DFT results

MgBe2F6 [C2, #5] was studied in r2SCAN meta-GGA, where its formation energy equals -3.5 eV per atom.
Within linear response in PBEsol, ThGeSe [I4/mmm] is found to have an electron-phonon coupling λ of 0.39.
Pt7Ga [Fm-3m] was studied in r2SCAN meta-GGA, where its logarithmic mean energy of the phonons that couple in r2SCAN equals 8.6 meV, its London penetration depth without defects in r2SCAN equals 47 nm, its coherence length without defects in r2SCAN equals 205 nm, its spread of the superconducting gap over the Fermi surface in r2SCAN equals 72 %, its product of λ and the phonons' mean square energy in r2SCAN equals 75 meV² and its thermodynamic critical field at 0 K equals 27 mT.
Within r2SCAN+rVV10, Ba2BiSbI2 [P-4m2] is found to have a volume of 38 Å³ per atom.
Within r2SCAN with independent particles and HSE06's gap, where absorption reaches 1 per μm, Zn4Al4Mo3O16 [P6_3mc, #186] is found to have a photon energy at which absorption reaches 1 per μm of 3.02 eV.
Within r2SCAN meta-GGA, BaMg2BiSb [Cmcm, #63] is found to have a formation energy of -0.8 eV per atom.
La4Bi2O6(SO4)Se2 [Pc, #7] was studied in r2SCAN meta-GGA, where its energy above competing phases equals 21 meV/atom.
Within derived from HSE06 and from r2SCAN's bands fitted to HSE06's (with spin-orbit coupling), LuCuCd2Se4 [P3m1, #156] (temperature: 300, bands: hse06, carriers: electrons, doping: 19) is found to have a calculated band gap with spin-orbit coupling of 1.50 eV.
AgMoO2(AsO4) [P21/c] was studied in r2SCAN meta-GGA, where its magnetic moment equals 0.0 μB per atom.
CeFePN [P4/nmm, #129] was studied in r2SCAN meta-GGA, where its density equals 7.28 g/cm³, its cohesive energy equals 5.41 eV/atom and its states at Fermi level equals 0.315 per eV per atom.
D0c Pt3Al was studied in r2SCAN meta-GGA, where its magnetic moment equals 0.0 μB per atom.
BaBiBr [P4/nmm, #129] was studied in r2SCAN meta-GGA, where its formation energy equals -1.7 eV per atom.
Within r2SCAN+D4, ordered Zr0.5Ti0.5Cl2 [P-6m2, #187] is found to have a magnetic moment of 0.0 μB per atom.
K4Ti3O6F4 [Fmm2, #42] was studied in r2SCAN+rVV10, where its volume equals 13 Å³ per atom.
TiGeTe [P4/nmm, #129] was studied in r2SCAN meta-GGA, where its formation energy equals -0.6 eV per atom.
Within DD-r2SCANH with spin-orbit coupling, Tl3AsSe3 [R3m, #160] is found to have a calculated band gap of 1.1 eV. Experimentally, Tl3AsSe3 (R3m) has a band gap of 1.3 eV.